α-cristobalite SiO2(101) with 4.9 single silanols per nm², reaction O-SiMeCl2* + NH3 → O-SiMeCl(NH2)* + HCl (co-reactant's ligand exchange; following O-H* + SiMeCl3 → O-SiMeCl2* + HCl; the grafted Si is bonded to one O of the surface), 1.63 nm² cell by transition-state theory on HSE06-D3(BJ)//r2SCAN+rVV10 with a CCSD(T) cluster correction (remark: r2SCAN+rVV10 missed its lab check on barriers; the products lie above the transition state) → log10(k$_f$/s⁻¹) at 300 °C starting from the adsorbed pre-reaction complex 3.4, log10(k$_f$/s⁻¹) at 400 °C starting from the adsorbed pre-reaction complex 4.5